Calculations on an O atom (neighbours In at 2.11 Å (which has 5 O), In at 2.15 Å (5 O), In at 2.27 Å (6 O), In at 2.36 Å (6 O)) in am-In$_2$O$_3$ (quenched, defect-free, sample ID 1, 1 eV broadening applied, energy calibrant: measured ZnO peak) with r2SCAN with half a core hole (remark: not checked against measurements; a learned potential made the glass) yield a cross section at the 1st of 3 maxima in the O K-edge NEXAFS spectrum of 1.06 Mb, a maximum cross-section σ$_{max}$ of O K-edge absorption peak 2 of 3 of 1.04 Mb and an O K-edge XANES peak cross-section (peak 3 of 3) of 0.48 Mb.

Calculations on t-Hf$_{0.5}$Zr$_{0.5}$O$_2$:Ba (P42/nmc) with 6.25% Ba on the cation sublattice and 3.12% charge-compensating V_O on the O sublattice (epitaxially strained to the (001) plane of the polar phase at +2% biaxial strain, in its own lowest-energy orientation, single Hf$_{15}$Zr$_{15}$Ba$_2$O$_{62}$ SQS) with r2SCAN (remark: the same calculation in r2SCAN+rVV10 missed its lab check; the tetragonal cell is distorted, and is tetragonal only on average) yield a mean strain-clamped static permittivity, electronic plus ionic of 31.2, a static ε^S$_{33}$ in the film frame, with the fourfold axis in the film plane of 36.9, a minimum principal value of the static relative permittivity tensor at fixed strain of 23.5, a middle eigenvalue of the static dielectric tensor at fixed strain of 31.9 and a maximum principal value of the clamped static dielectric tensor (constant strain) of 38.2.

Calculations on a surface O atom (bonded to Hf, and to Hf of the adsorbate; accepting an H bond from O; level with the adsorbate-free surface's top heavy atom) beside the adsorbed product of the step O-H* + Hf(NEt2)4 → O-Hf(NEt2)3* + HNEt2 on monoclinic HfO$_2$(-111) hydroxylated to 2.3 bridged and 2.3 terminal OH groups/nm² (at a coverage of 0.76/nm²) with r2SCAN+rVV10 (remark: the product may have lower forms) yield a length of the O–Hf bond of 2.04 Å, a bond length between surface O and adsorbate Hf of 1.93 Å and a H-to-acceptor distance in the hydrogen bond received from oxygen of 1.81 Å.

With ωB97M-V//ωB97X-D3(BJ), we obtain for gaseous Me2SO (name: dimethyl sulfoxide) a change in cation energy upon geometry optimization from the neutral structure of -0.24 eV.